With SevenNet-0 (machine-learned potential), we obtain for Mn2La2O5 (space group Pbam) (+1.5% shear, axes [001] and [010]) a strain energy of 0.353 meV atom⁻¹ and a shear stress of 0.500 GPa. With EAM (force field), we obtain for PtCo7 (space group Fm-3m) (ε_biax = +3% in the (001) plane, all other strains zero) a strain energy of 22.77 meV atom⁻¹ and a ⟨σ∥⟩ (tension positive) of 10.01 GPa. With PET-OMat-S (machine-learned potential), we obtain for MgLa2Cu3Al4 (space group P-4m2) (-2.4% biaxial strain in the (100) plane) a strain energy of 8.656 meV atom⁻¹ and a ⟨σ∥⟩ (tension positive) of -3.099 GPa. With r2SCAN, we obtain for Hf5N4 (space group I4/m) (biaxially strained by -1.2% in the (110) plane) a strain energy of 5.957 meV atom⁻¹ and a ⟨σ∥⟩ (tension positive) of -6.041 GPa. Calculations on WTa3 (space group Immm) (+3.6% shear, axes [100] and [010]) with PET-MAD-S 1.6 (machine-learned potential) yield a strain energy of 3.937 meV atom⁻¹ and a shear stress of 2.063 GPa. With PET-OMat-S (machine-learned potential), we obtain for TiTa2Si3C6 (space group P3m1) (biaxially strained by +1% in the (11-20) plane) a strain energy of 2.953 meV atom⁻¹ and a ⟨σ∥⟩ (tension positive) of 3.878 GPa. With MACE-MPA-0 (machine-learned potential), we obtain for Zn2SbTi3O8 (space group R-3m) (biaxially strained by +2% in the (10-10) plane) a strain energy of 5.152 meV atom⁻¹ and a ⟨σ∥⟩ (tension positive) of 3.342 GPa. With r2SCAN, we obtain for ordered MgGa0.5Al1.5O4 (space group R3m) (biaxially strained by -1.2% in the (10-10) plane) a strain energy of 3.732 meV atom⁻¹ and a ⟨σ∥⟩ (tension positive) of -4.961 GPa. Calculations on Ga4CaO7 (space group C2/c) (+2.4% [100] uniaxial strain) with MACE-MPA-0 (machine-learned potential) yield a strain energy of 2.213 meV atom⁻¹ and a stress along the uniaxial loading direction (positive for tension) of 2.149 GPa. With r2SCAN, we obtain for SrNa2Se2 (space group P-3m1) (biaxially strained by -1% in the (11-20) plane) a strain energy of 1.202 meV atom⁻¹ and a ⟨σ∥⟩ (tension positive) of -0.670 GPa. With PET-OMat-S (machine-learned potential), we obtain for Zr2Pr2O5S2 (space group I4/mmm) (biaxially strained by +1.5% in the (001) plane) a strain energy of 4.777 meV atom⁻¹ and a ⟨σ∥⟩ (tension positive) of 2.823 GPa. Calculations on GeSi2 (space group P-3m1) (biaxially strained by +1.2% in the (0001) plane) with r2SCAN yield a strain energy of 3.928 meV atom⁻¹ and a ⟨σ∥⟩ (tension positive) of 2.564 GPa. With CHGNet 0.3.0 (machine-learned potential), we obtain for AgCuPd6Ca8 (space group Fmm2) (biaxially strained by -4.5% in the (100) plane) a strain energy of 13.26 meV atom⁻¹ and a ⟨σ∥⟩ (tension positive) of -2.034 GPa. Calculations on Cs2Cu2ZrTe4 (space group C222) (-0.75% biaxial strain in the (001) plane) with PBEsol yield a strain energy of 0.808 meV atom⁻¹ and a ⟨σ∥⟩ (tension positive) of -0.402 GPa. Calculations on Al4As3Sb (space group R3m) (-2% uniaxial strain along [0001]) with PET-OMat-S (machine-learned potential) yield a strain energy of 3.680 meV atom⁻¹ and a stress along the uniaxial loading direction (positive for tension) of -2.312 GPa. With PBEsol, we obtain for Ga2B3N5 (space group Cm) (biaxially strained by -1.5% in the (010) plane) a strain energy of 8.224 meV atom⁻¹ and a ⟨σ∥⟩ (tension positive) of -11.21 GPa. With r2SCAN, we obtain for ordered Hf0.5Ti0.5Si2 (space group F222) (biaxially strained by -2.4% in the (001) plane) (remark: doubtful) a strain energy of 19.71 meV atom⁻¹. With PBEsol+D3(BJ), we obtain for Ag (space group Fm-3m) (-1.5% biaxial strain in the (111) plane) (remark: doubtful: the k-mesh, or the interpolation on it, may be too coarse) a strain energy of 6.474 meV atom⁻¹ and a ⟨σ∥⟩ (tension positive) of -4.299 GPa. Calculations on Al4CuAg2 (space group R3m) (biaxially strained by -3% in the (0001) plane) with PBEsol (remark: doubtful) yield a strain energy of 16.07 meV atom⁻¹. With PBEsol, we obtain for Ba2Bi2O7 (space group C2/m) (-3.6% biaxial strain in the (010) plane, other dimensions held) a strain energy of 25.58 meV atom⁻¹ and a ⟨σ∥⟩ (tension positive) of -5.400 GPa. With r2SCAN, we obtain for ordered Ge0.5Si0.5O2 (space group Fdd2) (+3% uniaxial deformation along [001], cell otherwise fixed) (remark: doubtful) a strain energy of 5.614 meV atom⁻¹. With r2SCAN+D3(BJ), we obtain for ordered TiI2.5Br0.5 (space group Amm2) (biaxially strained by +3% in the (001) plane) a strain energy of 7.485 meV atom⁻¹ and a ⟨σ∥⟩ (tension positive) of 1.177 GPa. With r2SCAN, we obtain for Sn3Pb4S6Se (space group Cm) (-1% [010] uniaxial strain) a strain energy of 0.554 meV atom⁻¹ and a stress along the uniaxial loading direction (positive for tension) of -0.633 GPa. Calculations on beta-Ge3N4 (space group P63/m) (+1% biaxial strain in the (11-20) plane) with PBEsol yield a strain energy of 2.485 meV atom⁻¹ and a ⟨σ∥⟩ (tension positive) of 3.336 GPa. Calculations on Al3CuRu (space group I4mm) (+6.75% shear, axes [110] and [001]) with SevenNet-0 (machine-learned potential) yield a strain energy of 7.799 meV atom⁻¹ and a shear stress of 2.767 GPa. With PET-OMAD-S (machine-learned potential), we obtain for ordered ScBiTe0.5Se0.5 (space group P4mm) (biaxially strained by +2% in the (100) plane) a strain energy of 4.521 meV atom⁻¹ and a ⟨σ∥⟩ (tension positive) of 1.232 GPa. Calculations on Al4Hf2Y (space group I4/mmm) (biaxially strained by -0.8% in the (001) plane) with r2SCAN yield a strain energy of 1.776 meV atom⁻¹ and a ⟨σ∥⟩ (tension positive) of -1.692 GPa. With PET-OMat-S (machine-learned potential), we obtain for TaHfC2 (space group R-3m) (biaxially strained by -2% in the (10-10) plane) a strain energy of 17.46 meV atom⁻¹ and a ⟨σ∥⟩ (tension positive) of -12.19 GPa. With PET-OMAD-S (machine-learned potential), we obtain for In4La3Ge2 (space group C2/m) (biaxially strained by -3% in the (001) plane) a strain energy of 23.49 meV atom⁻¹ and a ⟨σ∥⟩ (tension positive) of -4.917 GPa. Calculations on RhCoMnHf (space group F-43m) (+1% uniaxial deformation along [001], cell otherwise fixed) with MACE-MPA-0 (machine-learned potential) yield a strain energy of 1.029 meV atom⁻¹ and a stress along the uniaxial loading direction (positive for tension) of 2.184 GPa. With LDA, we obtain for ordered CdSe0.5Te0.5 (space group P3m1) (+4.5% shear, axes [0001] and [11-20]) a strain energy of 2.387 meV atom⁻¹ and a shear stress of 0.557 GPa. With r2SCAN, we obtain for Ba4Zn2PNAs2 (space group Pm) (-1.5% biaxial strain in the (001) plane) a strain energy of 3.068 meV atom⁻¹ and a ⟨σ∥⟩ (tension positive) of -1.099 GPa.